HSE predicts that carbon substituting for oxygen together with added hydrogen near the amorphous Al<sub>2</sub>O<sub>3</sub>/amorphous InGa<sub>3</sub>Zn<sub>2</sub>O<sub>8</sub> interface (1.8 Å into the amorphous InGa3Zn2O8 from interface 1) (remark: one site in one model; its depth differs with its charge) has a total spin magnetic moment (q = +1) of 0.00 μ_B. HSE predicts that Al on Si's site with added H near the interface of nitrided SiO2 on 4H-SiC(11-20) (2.1 Å into the 4H-SiC from interface 1) (remark: one site in one model; the passivant doesn't stay bonded at the defect; its depth differs with its charge) has a total spin magnetic moment (q = -1) of 1 μ_B and a peak single-atom spin from Hirshfeld population analysis, on H, in the -1 charge state of 0.53 μ_B.